ordered Mg0.75Zn0.25O (C2/m, no. 12), substitutional lithium on the magnesium site (site 3 of 3), 1-in-12 replacement / DD-r2SCANH / calculated max. energy gap near EF 3.700 eV / net μ_spin per cell 1 μB / largest atomic spin magnetic moment 0.447 μB